Simulation summary

We ran SevenNet-l3i5 (machine-learned potential) on tetragonal ordered Zr₀.₅Ti₀.₅NiSi (P-4m2) and found that its shear modulus (Hill average) is 46.45 GPa, its Young's modulus (Hill average) is 127.2 GPa, its elastic constant C11 is 228.5 GPa, its elastic constant C12 is 129.1 GPa, its elastic constant C13 is 126.1 GPa and its elastic constant C33 is 233.7 GPa.
When orthorhombic Ti₂Ag (Cmmm) is calculated with EAM (force field), the bulk modulus is 106 GPa.
We ran r2SCAN on orthorhombic Pd₂Pt₆Zr (Imm2) and found that its density of states within about 0.2 eV of the Fermi level is 0.852 states/eV per atom.
We ran SCAN+rVV10 on cubic Ca₂YSbO₆ (Fm-3m) and found that its mean electron mass is 0.37 electron masses.
When TiAl3-type VPt₃ (-3% uniaxial strain along [001], other dimensions held) is calculated with r2SCAN, the mean distance to the nearest neighbour is 2.723 Å, the shortest distance from Pt to its first shell of neighbours is 2.723 Å and the longest distance from Pt to its first shell of neighbours is 2.732 Å.
We ran r2SCAN on BaAu2Al2 (P4/nmm) (at 0.5 GPa) and found that its lattice constant a is 4.609 Å, its lattice constant c is 10.60 Å, its density is 8.631 g/cm³, its mean distance to the nearest neighbour is 2.817 Å and its shortest distance from Au to another atom is 2.632 Å.
We ran HSE06 on tetragonal In₂BiP (P-4m2) and found that its volume is 31.5 Å³ per atom.
When trigonal AuIn₂SnBi (P3m1) (+3% biaxial strain in the (0001) plane) is calculated with HSE06, the density of states within about 0.2 eV of the Fermi level is 0.362 states/eV per atom.